r2SCAN+rVV10 run on ZrSe2.667S0.333 (space group P21/m), random alloy finished: formation energy from the elements = -1.3 eV atom⁻¹
r²SCAN run on TiCrAlC (space group P63/mmc, #194), random alloy finished: formation energy from the elements = -0.4 eV atom⁻¹
r2SCAN+rVV10 run on Ge0.489Sn0.511Te (space group Fm-3m, #225), random alloy (remark: The cell didn't keep the structure that is given, since the atoms of one kind of site moved 0.14 Å together, so its values are those of a distorted form) finished: formation energy from the elements = -0.1 eV atom⁻¹
r2SCAN+rVV10 run on Bi2Sb6Te9 (space group R-3m), random alloy finished: formation energy from the elements = -0.1 eV atom⁻¹
r2SCAN+rVV10 run on AlSbTeZn (space group R3m, #160) finished: formation energy from the elements = -0.4 eV atom⁻¹
r2SCAN+rVV10 run on GeSe2 (space group Fdd2, #43) finished: formation energy from the elements = -0.3 eV atom⁻¹; vs expt.: GeSe2 (phase not stated): formation enthalpy -90 kJ/mol (298 K)
r²SCAN run on Li2O (space group Pnma, #62) finished: formation energy from the elements = -1.9 eV atom⁻¹; vs expt.: Li2O (Fm-3m): formation enthalpy -599 kJ/mol (298 K)
r²SCAN run on Ti3.75Mn1.25Ge3 (space group P63/mcm, #193), random alloy finished: formation energy from the elements = -0.6 eV atom⁻¹
r2SCAN+rVV10 run on IrS4Ta (space group Pmn21, #31) finished: formation energy from the elements = -0.9 eV atom⁻¹
r²SCAN run on ZnGe0.125Si0.875P2 (space group I-42d, #122), random alloy finished: formation energy from the elements = -0.4 eV atom⁻¹
r²SCAN run on Ba3Ta4O12 (space group Im-3m) finished: formation energy from the elements = -3.2 eV atom⁻¹
r²SCAN run on BaO6SrTi2 (space group I4mm, #107) finished: formation energy from the elements = -3.4 eV atom⁻¹
r²SCAN run on V2Mo7 (space group P-3m1) finished: formation energy from the elements = -0.1 eV atom⁻¹
r2SCAN+rVV10 run on Pb0.486Ba0.514Te (space group Fm-3m, #225), random alloy finished: formation energy from the elements = -1.3 eV atom⁻¹
r²SCAN run on Sr0.25Ba0.75Cu2Ga (space group R-3m, #166), random alloy finished: formation energy from the elements = -0.3 eV atom⁻¹
r2SCAN+rVV10 run on orthorhombic CuGeO3 finished: formation energy from the elements = -1.4 eV atom⁻¹
r2SCAN+U run on CrMn2O5 (space group P2/c, #13) finished: formation energy from the elements = -2.0 eV atom⁻¹
r²SCAN run on Y0.933Ru0.067N (space group Fm-3m), random alloy finished: formation energy from the elements = -1.8 eV atom⁻¹
r²SCAN run on Ta0.25Mo0.75 (space group Im-3m), random alloy finished: formation energy from the elements = -0.1 eV atom⁻¹
r²SCAN run on H6Mg2Na2Ni (space group Pnma, #62) finished: formation energy from the elements = -0.3 eV atom⁻¹
r²SCAN run on C3Cr2Nb2 (space group C2/m, #12) finished: formation energy from the elements = -0.4 eV atom⁻¹
r2SCAN+rVV10 run on GeSb2Te4 (space group R3m, #160) finished: formation energy from the elements = -0.1 eV atom⁻¹; vs expt.: GeSb2Te4 (layered tetradymite-like, R-3m): formation enthalpy -79.14 kJ/mol (298 K, silver-saturated, extrapolated from 455-505 K, EMF of galvanic cells)
r²SCAN run on Ti1.25Sc3.75Ge4 (space group Pnma, #62), random alloy (remark: The cell didn't keep the structure that is given, since it was strained by 7%, so its values are those of a distorted form) finished: formation energy from the elements = -0.9 eV atom⁻¹
r2SCAN+U+rVV10 run on MnF4 (space group Cmce) finished: formation energy from the elements = -2.4 eV atom⁻¹; vs expt.: MnF4 (phase not stated): formation enthalpy -1108 kJ/mol, or -2.297 eV/atom (298 K)
r²SCAN run on Ba0.25Ca0.75Zn2Si2 (space group I4/mmm), random alloy finished: formation energy from the elements = -0.3 eV atom⁻¹
r²SCAN run on Ho3LaS6 (space group P21/m, #11) finished: formation energy from the elements = -2.5 eV atom⁻¹
r2SCAN+rVV10 run on Pb0.233La0.767S (space group Fm-3m, #225), random alloy finished: formation energy from the elements = -2.0 eV atom⁻¹
r²SCAN run on V0.5W0.5B (space group Cmcm, #63), random alloy finished: formation energy from the elements = -0.7 eV atom⁻¹
r2SCAN+rVV10 run on ClI2Pr (space group Cmcm, #63) finished: formation energy from the elements = -2.0 eV atom⁻¹
r²SCAN run on orthorhombic perovskite CaO3Ru finished: formation energy from the elements = -2.1 eV atom⁻¹
r²SCAN run on Y0.25Ca0.75B6 (space group Pm-3m, #221), random alloy finished: formation energy from the elements = -0.5 eV atom⁻¹
r2SCAN+U run on spinel Mn2O4Zn finished: formation energy from the elements = -2.0 eV atom⁻¹; vs expt.: formation enthalpy -1337 kJ/mol (hetaerolite, 298.15 K)